Computed values

| Formula | System | Theory | Remark | Result |
|---|---|---|---|---|
| GaAlAs2 (P-4m2) with Zn on 6.25% of the Ga sites (6.8×10²⁰ cm⁻³) | ordered alloy, periodic array of neutral dopants, at the undoped r2SCAN lattice, no spin-orbit coupling | HSE06 on r2SCAN geometries | not checked against measurements | number of delocalised holes introduced per dopant 1; theoretical Eg (undoped host) 1.825 eV |
| Si-substituted AlSb (F-43m, Sb-site dopant fraction 6.25%, dopant concentration 1.1×10²¹ cm⁻³) | neutral dopants in a periodic supercell, lattice constants fixed at the undoped r2SCAN+rVV10 values, without SOC | LAK on r2SCAN geometries | not checked against measurements | number of delocalised holes introduced per dopant 1 |
| ZnSe (F-43m) with P on 3.12% of the Se sites (6.9×10²⁰ cm⁻³) | periodic array of neutral dopants, at the undoped r2SCAN lattice, no spin-orbit coupling | LAK on r2SCAN geometries | not checked against measurements | number of delocalised holes introduced per dopant 1 |
| cadmium-doped GaAlAs₂ (P-4m2) containing 6.8×10²⁰ cm⁻³ of substitutional Cd_Ga (6.25% of that sublattice) | ordered alloy supercell, periodic charge-neutral doping, pristine r2SCAN lattice constants, SOC not included | r2SCAN | not checked against measurements | number of delocalised holes introduced per dopant 1 |
| 2H-MoSe2 (P63/mmc) with Sb on 2.08% of the Se sites (6.7×10²⁰ cm⁻³) | bulk layered crystal, periodic array of neutral dopants, at the undoped r2SCAN+rVV10 lattice, no spin-orbit coupling | r2SCAN on r2SCAN+rVV10 geometries | not checked against measurements | number of delocalised holes introduced per dopant 1 |
| Mg-substituted AlP (F-43m, Al-site dopant fraction 6.25%, dopant concentration 1.5×10²¹ cm⁻³) | periodic charge-neutral doping, pristine r2SCAN lattice constants, SOC not included | r2SCAN | not checked against measurements | number of delocalised holes introduced per dopant 1 |
| GaSb (F-43m) with Zn on 3.12% of the Ga sites (5.5×10²⁰ cm⁻³) | periodic array of neutral dopants, at the undoped r2SCAN+rVV10 lattice, no spin-orbit coupling | r2SCAN | not checked against measurements | number of delocalised holes introduced per dopant 1 |
| Sn-substituted InAs (F-43m, As-site dopant fraction 6.25%, dopant concentration 1.1×10²¹ cm⁻³) | neutral dopants in a periodic supercell, lattice constants fixed at the undoped r2SCAN+rVV10 values, without SOC | r2SCAN | not checked against measurements | number of delocalised holes introduced per dopant 1 |
| GaP (F-43m) with Mg on 3.12% of the Ga sites (7.7×10²⁰ cm⁻³) | periodic array of neutral dopants, at the undoped r2SCAN lattice, no spin-orbit coupling | TASK on r2SCAN geometries | not checked against measurements | number of delocalised holes introduced per dopant 1 |
| aluminum-doped Si₃Ge (P-4m2) containing 1.9×10²⁰ cm⁻³ of substitutional Al_Si (0.521% of that sublattice) | ordered alloy, neutral dopants (periodic supercell), site neighbored by 2 Si and 2 Ge, pristine r2SCAN lattice, site symmetry mm2, spin-orbit coupling excluded | LAK on r2SCAN geometries | not checked against measurements; another form is close in energy, and other methods may prefer it | number of delocalised holes introduced per dopant 1 |
| F-43m BAs host with silicon incorporated at 1.56% of the arsenic lattice positions (5.7×10²⁰ cm⁻³) | periodic charge-neutral doping, pristine r2SCAN lattice constants, SOC not included | r2SCAN | not checked against measurements | number of delocalised holes introduced per dopant 1 |
| Si3Ge (P-4m2) with Tl on 6.25% of the Ge sites (7.5×10²⁰ cm⁻³) | ordered alloy, periodic array of neutral dopants, at the undoped r2SCAN lattice, no spin-orbit coupling | HSE06 on r2SCAN geometries | not checked against measurements | number of delocalised holes introduced per dopant 1; theoretical Eg (undoped host) 0.908 eV |